At the SCAN level, tin monosulfide in P4_2/mmc, No. 131 shows a DOS near EF (about ±0.2 eV) of 0.507 states/eV per atom and an average band velocity magnitude at EF of 4.627 10⁵ m/s.
At the PBE level, Ta3HfC4 in P4/mmm, No. 123 (fixed Ta3TiC4 cell) shows a DOS near EF (about ±0.2 eV) of 0.301 states/eV per atom.